Computed values

hexagonal gallium(III) nitride, interstitial Ti | r2SCAN with HSE06 band edges (remark: further charges may be stable) | emission linewidth at 300 K for hole capture by the +2 charge state: 0.54 eV
thallous fluoride (001) surface (Pbcm, #57), TlF termination above TlF | r2SCAN+rVV10 | outward shift δz of outer Tl atoms with respect to mid-slab: 0.02 Å | outward shift δz of outer F atoms with respect to mid-slab: -0.09 Å
InRhO3 perovskite (001) surface, 2 O termination above O | DFT (r2SCAN) | outward shift δz of outer O atoms with respect to mid-slab: -0.19 Å
Pb2MgWO6 (Fm-3m), (100) surface, ending in half a plane of Pb2O2 over MgWO4 | DFT (r2SCAN) | scalar surface stress ½ Tr f (positive if tensile): 1.7 N/m
CsCa(N3)3·H2O (P-1), Cl on O's site | r2SCAN with HSE06 band edges | (+1/-1) transition level above the valence band: 2.24 eV | (+1/-1) transition level below the conduction band: 3.17 eV
In6W0.25Te0.75O12 (R-3, #148), randomly substituted solid solution | DFT (r2SCAN) | ΔE_mix: -0.1 meV per atom | ΔH_mix/[x(1 − x)]: -0.008 eV per shared site | D_calc: 7.26 g/cm^3 | relative excess volume V^E/V_Vegard: 0.0 %
InAl2As3 (010) surface (Cc, #9), InAlAs2 termination above As, from the bulk band edges | r2SCAN+rVV10 | VBM depth below vacuum: 5.47 eV
B2S2O9 (001) surface (C2, #5), O termination above SO, from the bulk band edges | r2SCAN+rVV10 | electron affinity (EA): 2.16 eV